First-principles data

Zr5Ru3 intermetallic (P4/mmm, tetragonal), -0.75% axial strain in the [110] direction by r²SCAN -> cell parameter a 3.273 Å, lattice constant c 13.86 Å, calculated density 8.494 g/cm3, average nearest-neighbor distance 2.814 Å, shortest Zr–X distance (X in the first shell) 2.812 Å, d_max from Zr to its first coordination shell 3.694 Å
potassium sodium indium fluoride (K2NaInF6) (I4/m, tetragonal), keeping the Rb2NaInF6 lattice by r²SCAN -> calculated bandgap energy 6.3 eV
LiSrCuF6 (P312), +2.25% uniaxial strain along [1-100] by r²SCAN -> highest spin magnetic moment among all atomic sites 1.237 μ_B, E_strain 1.108 meV atom⁻¹, axial stress under uniaxial loading (tensile positive) 1.208 GPa
SrZnB2O5 (C2, monoclinic) by PBEsol (remark: doubtful) -> hole effective mass m_h* harmonically averaged over directions 2.550 m0
In3AlAs2Sb2 (Pmm2) by LDA -> ΔE_f -0.2 eV atom⁻¹
BeZnAt4 (C2, monoclinic) by r²SCAN+D3(BJ) -> highest Γ-point phonon frequency of the simulation cell 399.0 cm^-1, mixing energy relative to BeAt2 and ZnAt2 in the Ibam structure 7.270 meV atom⁻¹
Cu2Sb-type manganese aluminum germanide (P4/nmm, tetragonal), ε = +2% along [001], all other strain components zero by PBEsol (remark: doubtful: two programs disagree under PBEsol) -> DOS spin polarization near E_F -26.09 %, axial stress under uniaxial loading (tensile positive) 4.791 GPa
ordered Ga0.25In0.5Al0.25N (I-4, tetragonal) by PBEsol -> volume 13 Å³/atom